First-principles data

NiFe2Si3 (131) surface (Cmmm) by r2SCAN -> surface energy γ 1.19 J m-2
PdCs2GeO4 (P4_2/m) by r2SCAN -> net spin moment 0.00 Bohr magnetons per atom
Ni15La4Br (R-3m) by r2SCAN -> bulk modulus B 86 GPa
Cu2GeO3 (Cc) by r2SCAN -> bulk modulus B 81 GPa
Sr10As6O26 (P-6) by HSE06 -> calculated E_gap 3.99 eV
Tb5CsS8 (C2/m) by r2SCAN+rVV10 -> atomic volume 27.2 Å3/atom
Al2Hf (100) surface (Cmmm) by r2SCAN -> E_vac − EF 4.17 eV
Al7MnEr8O24 (P-1) by r2SCAN0 -> ρ 8.19 g cm⁻³, energy relative to competing phases 14 meV/atom
lead hafnate (R3c), neutral O monovacancy by r2SCAN -> vacancy-induced change in total magnetic moment 0.00 μ_B
Ag3PTe4 (Pmn2_1) by HSE06 -> calculated lowest direct bandgap 0.64 eV
HfW2C3 (P63/mmc) by r2SCAN -> shear modulus G 245 GPa, E 594 GPa
BeAl4As4Te (Imm2) by r2SCAN -> shear modulus G 44 GPa, E 110 GPa
V11SrAs8O35 (P4) by r2SCAN+U (remark: the magnetic order is undecided) -> net spin moment 0.02 Bohr magnetons per atom
Sc6NaN2 (P-3m1) by r2SCAN -> ΔHf -0.93 eV atom⁻¹
BiBaCl5 (C2/c) by DD-r2SCANH with spin-orbit coupling -> minimum direct energy gap less the fundamental gap with the dielectric-dependent hybrid DD-r²SCANH 0.00 eV
Sn2YLuBaSe (Pmmn), wavelength: 633, thickness: 10 by r2SCAN+rVV10 -> b* value 3, CIELAB chroma C*ab 5, integrated solar absorptance A_sol of an optically flat surface 59 %, visible light transmission (VLT) at 10 nm film thickness 36 %, spectral width of the hyperbolic region 0.25 eV, 633 nm reflectivity contrast between light polarizations 8 points
TaNb2C2 (R-3m), (01-15) surface by r2SCAN (remark: on (01−15), next to Nb) -> dissociation barrier of adsorbed H2O (r2SCAN) 0.28 eV, r2SCAN energy of H2O fragments coadsorbed on neighboring sites -2.37 eV, transition-state energy ETS for dissociative adsorption of H2O (r²SCAN) -0.5 eV
Zr2HfGe (001) surface (P4_2/n) by r2SCAN -> surface energy γ 1.84 J m-2
Ti3W2SbAs9 (C2/m) by r2SCAN -> ΔHf -0.42 eV atom⁻¹
Re2MoB (001) surface (Cmcm) by r2SCAN -> surface energy γ 3.65 J m-2
Cs2SH2Se (Pm) by r2SCAN+rVV10 -> net spin moment 0.00 Bohr magnetons per atom
Hf3Zr2Pb2B8 (P-6m2) by r2SCAN -> atomic volume 13.1 Å3/atom
Al13Fe3 (11-20) surface (R3c), NM calculation by r2SCAN -> E_vac − EF 4.18 eV
Ge3Te4 (R-3m) by r2SCAN+rVV10 -> ρ 6.35 g cm⁻³, energy relative to competing phases 30 meV/atom, E_coh 3.20 eV atom⁻¹, N(EF) 0.59 per eV per atom
MgLi5NaTe4 (Pmmn) by r2SCAN -> energy separation to the next band at the valence band maximum 0.02 eV
CuRhMg2Sb2 (I-42d) by r2SCAN+rVV10 -> ΔHf -0.46 eV atom⁻¹
MgNiHfTi3O10 (P2/m) by HSE06 -> ΔHf -3.00 eV atom⁻¹
Pt2BrCl3 (010) surface (Cmc2_1) by r2SCAN -> VBM depth below vacuum 6.14 eV
ZnRe6Mo2W3Hf6 (C2) by r2SCAN -> shear modulus G 83 GPa, E 223 GPa
InZn3Cd12NTe15 (R3m) by HSEsol -> calculated E_gap 1.16 eV
Zr2NaN3 (Immm) by PBEsol -> shear modulus G 125 GPa, E 306 GPa
Ga2Ba2O5 (Imma) by r2SCAN+U -> ΔHf -2.55 eV atom⁻¹